formula & space group & functional & heat of formation [eV/atom] & experiment \\
\hline
CrO2 & I4/m & r2SCAN+U & -1.99 & CrO2 (P42/mnm): formation enthalpy = -582 kJ/mol (298 K) \\
KBePO4 & Pna2_1 & DFT-r2SCAN & -2.70 & - \\
UPdAs2 & P4/nmm & DFT-r2SCAN & -0.81 & - \\
PtTeI8 & C2 & optB86b-vdW & -0.04 & - \\
KBBr4 & Ama2 & DFT-PBE & -0.95 & - \\
RbTlO2 & R-3m & DFT-r2SCAN & -1.12 & - \\
ordered Mg0.5Cd0.5Ni2 & F-43m & DFT-PBEsol & -0.12 & - \\
Cd3ZnTe2Se2 & C2 & DFT-r2SCAN & -0.67 & - \\
Ni2ZnAl & P-3m1 & DFT-r2SCAN & -0.46 & - \\
CsYMgF6 & F-43m & DFT-HSE06 & -3.73 & - \\
La2CI2 & P-3m1 & DFT-PBE & -0.86 & - \\
LiBiCr2O6 & Imm2 & DFT-r2SCAN & -1.89 & - \\